Computed values

the relaxation of a second structure type (r²SCAN) predicts that rock-salt barium telluride (Fm3̄m) has a DFT bandgap difference (zinc blende minus original structure) of 0.94 eV and a volumetric change ΔV/V on adopting the sphalerite (B3) structure of 36.0 %. DFT-r2SCAN predicts that rhombohedral Ni₃Y (R3̄m) has a ρ of 7.79 g/cm^3, an energy above the convex hull of competing phases of -3 meV per atom, an energy of cohesion of 4.87 eV/atom and a Fermi-level density of states of 0.72 per eV per atom. DFT-r2SCAN predicts that orthorhombic Ni₂Sr₃O₅ (Immm) has a ρ of 5.64 g/cm^3 and an energy of cohesion of 5.11 eV/atom. DFT-r2SCAN gives hexagonal HgTi₃C₂ (P6₃/mmc) a ρ of 7.73 g/cm^3, an energy of cohesion of 5.77 eV/atom and a Fermi-level density of states of 0.338 per eV per atom.